Q: What does r2SCAN+rVV10 give for Mg6Be24Se25S5 (Pm)?
A: The volume is 17.3 Å³ per atom.

Q: What does DFT (r2SCAN) give for Na3MgP (P4/nmm)?
A: The volume is 27.9 Å³ per atom.

Task: estimate the DFT (r2SCAN) result for BaInBrF (Cmcm).
Answer: volume 28.5 Å³ per atom

Q: What does r2SCAN+rVV10 give for Ga2GeSbAs (Imm2)?
A: The volume is 24.8 Å³ per atom.